PBEsol with a finer k-mesh on r2SCAN+rVV10 geometries gives a shorted capacitor of wurtzite ZnO (0001) between O-ended RuO2(101) electrodes (8 cation planes thick, rutile RuO2 strained to fit the film, abrupt single-domain model) (remark: the same calculation in r2SCAN+rVV10 missed its lab check; carriers spilled into the film in r2SCAN+rVV10, so barriers and fields reflect a pinned band edge, not the interface; includes any change in the interface's bonding) a change in the electron barrier on polarization switching (pointing away from the electrode minus toward it) of 1.07 eV.
r2SCAN+rVV10 predicts that epitaxial Mo strained to the in-plane lattice of Ru(0001) (1 monolayer) has a work function of 5.18 eV, a shortest distance from the first layer to substrate Ru of 2.65 Å, a Bader charge per atom of the first layer of 0.20 e, a magnitude of the top layer's Hirshfeld spin moment per atom of 0.00 μB and a top layer's d-band centre relative to the Fermi level of -0.01 eV.
HSE06+rVV10 on r2SCAN+rVV10 geometries predicts that one K atom on free-standing monolayer 1T-HfSe2 with one Se vacancy in the upper face (remark: not checked against measurements; may not be converged) has a barrier to pass through the sheet from where it lands (from above) of 5.06 eV and a barrier to pass through the sheet from where it lands (from below) of 4.99 eV.
r2SCAN+rVV10//rev-vdW-DF2 predicts that the reaction CHCCHCHC* → CHCHC* + CHC* on N-terminated ε-TaN(10-11) (remark: not checked against measurements) has a reaction energy (each species adsorbed separately) of -0.31 eV.